crystal, space group, method, remark, "E_mix (ref. TaCu₃Zn₂ and VCu₃Zn₂, both P4/mmm) [meV/atom]"
tetragonal TaVCu₆Zn₄, "I4/mmm, no. 139", HISS, doubtful, -18.95